First-principles data

Calculations on orthorhombic PtZnAg7 [Imm2] with HISS yield a mean density of states in a window of roughly ±0.4 eV centred on E_F of 0.207 states/eV per atom and an excess enthalpy over a mechanical mixture of I4/mmm PtZn8 and I4/mmm PtAg8 of -12.21 meV/atom. With PBEsol, we obtain for La incorporated on the Ca sublattice (LaCa) (next to 8 Ge and 4 Pt) in hexagonal Ca2PtGe3 [P6/mmm] (1 in 8) a mean density of states in a window of roughly ±0.4 eV centred on E_F of 0.288 states/eV per atom. With r²SCAN+SOC, we obtain for a neutral Ca vacancy in Ca2Pt4Zn3Ga [P-4m2] (30-atom cell) a mean density of states in a window of roughly ±0.4 eV centred on E_F of 0.302 states/eV per atom. With rVV10, we obtain for a neutral vacancy on the S sublattice (VS) (site 1 of 3) in monoclinic TaW3S3Se5 [Pm] (24-atom cell) a mean density of states in a window of roughly ±0.4 eV centred on E_F of 0.236 states/eV per atom. With LDA, we obtain for a neutral Au antisite on the Ca site (AuCa) (next to 4 Au, 8 Ca and 1 Sr) in tetragonal SrCa2Au [P4mm] (32-atom cell) a mean density of states in a window of roughly ±0.4 eV centred on E_F of 0.839 states/eV per atom. Calculations on a neutral Nb vacancy in Hf2NbAg [P4/mmm] (32-atom cell) with HSEsol yield a mean density of states in a window of roughly ±0.4 eV centred on E_F of 0.827 states/eV per atom. With r2SCAN, we obtain for Nb incorporated on the vanadium sublattice (Nb(V)) (site 2 of 4) in monoclinic HfTa3V4C8 [Pm] (1 in 8) a mean density of states in a window of roughly ±0.4 eV centred on E_F of 0.403 states/eV per atom. Calculations on AgGa7 [Fm-3m] with SOGGA (remark: doubtful) yield a mean density of states in a window of roughly ±0.4 eV centred on E_F of 0.396 states/eV per atom.